Simulation summary

crystal; symmetry; case; method; remark; result; experiment
HfNb₂CN₂; I4mm; -; r2SCAN+D3(BJ)+SOC; -; formation energy per atom -1.32 eV per atom; -
Y2Al; I4/mcm; -; r2SCAN+rVV10+SOC; -; formation energy per atom -0.28 eV per atom; -
In₂GaSe₃; C2/m; -; LDA; -; "direction-averaged hole mass mh (harmonic mean) 0.294 mₑ; energy of mixing ΔE_mix (reference states: GaSe and InSe, both in space group C2/m) 4.842 meV atom⁻¹"; -
In₂SnPb; I4̄m2; uniaxial [010] strain of -1%; r²SCAN; -; "electronic DOS in a window of about ±0.2 eV centered on the Fermi energy 0.520 states/eV per atom; elastic strain energy 0.170 meV atom⁻¹; tension-positive uniaxial stress -0.243 GPa"; -
TlInPbBr₂I₂; Cm; -; r2SCANh; -; energy of mixing ΔE_mix (reference states: In₂PbBr₂I₂ and Tl₂PbBr₂I₂, both in space group C2/m) -1.258 meV atom⁻¹; -
Ta2W3Mo4; P-3m1; -; PBEsol; -; "wavenumber of the lowest-lying optical phonon at the Brillouin zone centre (negative if imaginary) 118.0 cm-1; phonon-induced electrical resistivity parallel to the basal plane at room temperature 6.024 uOhm cm; phonon-limited electrical resistivity ρc at room temperature 6.516 uOhm cm; electron-phonon interaction constant lambda 0.231; 300 K electron mean free path 18.06 nm"; -
Pt₃Se₄Te₂; P3m1; uniaxial [112̄0] strain of -0.8%; r2SCAN+D3(BJ); -; wavenumber of the lowest-lying optical phonon at the Brillouin zone centre (negative if imaginary) 29.78 cm-1; -
Y₄Au₃Zn; P4/mmm; -; r²SCAN; -; volume 22.9 Å³/atom; -
BaCaTe2; R3m; -; RS-DDH; -; calculated VBM–CBM gap 2.47 eV; -
HfNbSi₂C₄; P3m1; -2.25% biaxial strain parallel to (0001), zero out-of-plane strain; MACE-MPA-0 (machine-learned potential); without LO-TO splitting; ω_max(Γ) 702 cm-1; -
Si₄C₃Ge; Pmm2; -; PBEsol; -; volume 12.2 Å³/atom; -
CuAu-I ordered In₀.₅Ga₀.₅As; P4̄m2; -; PET-OMat-S+D3(BJ) (machine-learned potential); -; "wavenumber of the lowest-lying optical phonon at the Brillouin zone centre (negative if imaginary) 47.83 cm-1; mean κ_lat (T = 300 K) 16.57 W/(m·K); phonon thermal conductivity perpendicular to the c-axis at room temperature 16.92 W/(m·K); lattice contribution to the c-axis thermal conductivity at room temperature 15.89 W/(m·K); mean phonon thermal conductivity κph at room temperature, excluding phonon-isotope scattering 16.65 W/(m·K)"; In0.5Ga0.5As (alloy, F-43m): thermal conductivity = 0.05 W/(cm K), or 5 W/(m K) (polycrystal, lattice part, minimum of the alloy series)
TiAg₂In; P4mm; -; HSE06; -; "electronic DOS in a window of about ±0.2 eV centered on the Fermi energy 0.459 states/eV per atom; mean Fermi velocity ⟨vF⟩ 5.193 10⁵ m/s"; -
stannite Cu₂ZnSiTe₄; -; uniaxial [110] strain of +0.75%; r²SCAN; -; volume 26.7 Å³/atom; -
ordered Ba₀.₅Ca₀.₅InAlTe₄; P422; (001) plane strained biaxially by -2%; PBEsol; -; "elastic strain energy 4.653 meV atom⁻¹; mean biaxial stress (tension positive) -1.146 GPa"; -
Tl₂MgGeS₄; I4̄2m; -; PBEsol; -; "stiffness matrix element C13 18.48 GPa; stiffness matrix element C33 97.02 GPa; stiffness matrix element C44 8.35 GPa; Voigt-Reuss-Hill Poisson ratio ν_VRH 0.331; vL (polycrystal) 3.020 km s⁻¹; transverse wave speed cT in a polycrystalline solid 1.518 km s⁻¹"; -
MgPd3Pt2; P-3m1; -; r²SCAN; -; volume 15.3 Å³/atom; -
half-Heusler TiIrAs; F4̄3m; under an applied pressure of 4 GPa; LDA; -; calculated VBM–CBM gap 0.87 eV; -
Be₄S₃O; P4̄3m; -; SevenNet-l3i5+D3(BJ) (machine-learned potential); -; energy of mixing ΔE_mix (reference states: BeS and BeO, both in space group F4̄3m) 158.5 meV atom⁻¹; -
Sr₂CdO₃; Imm2; -; r²SCAN; -; electron band mass 0.34 mₑ; -
NbCoGe; P6₃mc; -; PBEsol+DMFT; -; "largest long-lived d-shell local moment in the paramagnetic state 0.063 Bohr magnetons; maximum equal-time d-shell moment 1.717 Bohr magnetons; quasiparticle mass enhancement 1.255"; -
La₂LiZnSi₂; P6̄m2; -; MS2; -; electronic DOS in a window of about ±0.2 eV centered on the Fermi energy 0.580 states/eV per atom; -
LiH₄WNS₄; I4̄; -; rVV10; -; wavenumber of the lowest-lying optical phonon at the Brillouin zone centre (negative if imaginary) -173.9 cm-1; -
CsMgBiBr6; P312; -; SOGGA; -; volume 39.2 Å³/atom; -